{"formula": "S1 Te1 V1", "sg": "P2/m", "xc": "r2SCAN+rVV10", "average V-site bond length (first coordination sphere) [angstrom]": 2.370}